Calculated properties

InMgO6ScSi (R3) was studied in HSE06+BSE, where its refractive index at 589 nm with excitons equals 2.033.